{"compound": "monoclinic TiV2Se4 (titanium vanadium selenide)", "space_group": "C2/m, monoclinic", "system": "temperature: 300 K", "method": "DFT-r2SCAN", "cubic forces at classical thermal displacements percent of harmonic": 18, "four phonon percent of heat carrying phonons scattering": 5, "tunnelling percent of conductivity": 2}
{"compound": "monoclinic BaAl2P2 (barium aluminum phosphide)", "space_group": "P21/c, monoclinic", "system": "temperature: 600 K", "method": "DFT-r2SCAN", "cubic forces at classical thermal displacements percent of harmonic": 27, "four phonon percent of heat carrying phonons scattering": 8, "tunnelling percent of conductivity": 13}
{"compound": "YBiO3", "space_group": "Pnma", "system": "at 300 K", "method": "DFT-r2SCAN", "cubic forces at classical thermal displacements percent of harmonic": 17, "four phonon percent of heat carrying phonons scattering": 9, "tunnelling percent of conductivity": 7}
{"compound": "rhombohedral CaSn2N2 (calcium tin nitride)", "space_group": "R-3m, rhombohedral", "system": "temperature: 300 K", "method": "r2SCAN+rVV10", "cubic forces at classical thermal displacements percent of harmonic": 17, "four phonon percent of heat carrying phonons scattering": 4, "tunnelling percent of conductivity": 1}
{"compound": "rhombohedral CaIr(BO3)2", "space_group": "R-3, rhombohedral", "system": "temperature: 600 K", "method": "DFT-r2SCAN", "cubic forces at classical thermal displacements percent of harmonic": 19, "four phonon percent of heat carrying phonons scattering": 8, "tunnelling percent of conductivity": 7}
{"compound": "alpha-cadmium chromate", "system": "temperature: 600 K", "method": "DFT-r2SCAN", "cubic forces at classical thermal displacements percent of harmonic": 20, "four phonon percent of heat carrying phonons scattering": 31, "tunnelling percent of conductivity": 20}
{"compound": "rhombohedral lanthanum cobalt manganite", "system": "temperature: 300 K", "method": "r2SCAN+U", "cubic forces at classical thermal displacements percent of harmonic": 14, "four phonon percent of heat carrying phonons scattering": 19, "tunnelling percent of conductivity": 17}
{"compound": "rhombohedral RbLuO2 (rubidium lutetium oxide)", "space_group": "R-3m, rhombohedral", "system": "temperature: 600 K", "method": "DFT-r2SCAN", "cubic forces at classical thermal displacements percent of harmonic": 25, "four phonon percent of heat carrying phonons scattering": 21, "tunnelling percent of conductivity": 6}
{"compound": "tetragonal Zn3P2S8", "space_group": "P-4n2, tetragonal", "system": "temperature: 300 K", "method": "DFT-r2SCAN", "cubic forces at classical thermal displacements percent of harmonic": 16, "four phonon percent of heat carrying phonons scattering": 11, "tunnelling percent of conductivity": 4}
{"compound": "NaOsO3", "space_group": "Pnma", "system": "at 300 K", "method": "DFT-r2SCAN", "cubic forces at classical thermal displacements percent of harmonic": 17, "four phonon percent of heat carrying phonons scattering": 7, "tunnelling percent of conductivity": 5}
{"compound": "cubic AgSc5Se8 (silver scandium selenide)", "space_group": "F-43m, cubic", "system": "temperature: 600 K", "method": "r2SCAN+rVV10", "cubic forces at classical thermal displacements percent of harmonic": 30, "four phonon percent of heat carrying phonons scattering": 18, "tunnelling percent of conductivity": 20}
{"compound": "orthorhombic Gd7YO12 (gadolinium yttrium oxide)", "space_group": "I212121, orthorhombic", "system": "temperature: 300 K", "method": "DFT-r2SCAN", "cubic forces at classical thermal displacements percent of harmonic": 15, "four phonon percent of heat carrying phonons scattering": 2, "tunnelling percent of conductivity": 6}